First-principles data

With PBEsol ΔSCF on r2SCAN geometries, we obtain for a Ga–C defect pair (Ga_As–C_As) in zinc-blende gallium monoarsenide (F-43m, no. 216) (charge -1, atom: As with 4 Ga at 2.45 to 2.51 Å, 3.9 Å from the defect) (remark: such values missed their lab check; one k-point can split like atoms by about 0.3 eV) a core-level As 3d binding-energy shift (relative to the perfect crystal) of -0.37 eV.